{"formula": "Ta3Nb2W", "sg": "Cmmm", "xc": "HSEsol", "computed Eg [eV]": 0.00}
{"formula": "Ca2AgPtIn4", "sg": "Amm2", "xc": "HSE06 hybrid DFT", "computed Eg [eV]": 0.00}